hexagonal Nb4H3Se2S6 (P6_3/mmc) / DFT (LDA) / volume per atom 15.3 Å³/atom
tetragonal ordered Mg0.5Cd0.5Se (P-4m2) / r2SCAN+rVV10 / lattice thermal conductivity along the most conductive direction at 300 K (BTE, r2SCAN) 7.22 W/(m K)
tetragonal NiZnAl4(111) surface (I4_1/amd), no spin / DFT (r2SCAN) / surface energy per unit area 1.44 J/m²
hexagonal Al2C (P6_3/mmc) / DFT (r2SCAN) (remark: without scattering by electrons) / lattice contribution to the thermal conductivity along a at 300 K (Boltzmann transport, r2SCAN functional) 37.02 W/(m K) / r2SCAN lattice thermal conductivity κL in the b direction at 300 K from the phonon Boltzmann equation 37.02 W/(m K) / c-axis lattice thermal conductivity at 300 K from the Boltzmann transport equation with r2SCAN 44.32 W/(m K) / mean κ_lat at 300 K with no phonon–isotope scattering (r2SCAN phonon BTE) 39.47 W/(m K) / lattice thermal conductivity along the most conductive direction at 300 K (BTE, r2SCAN) 44.32 W/(m K)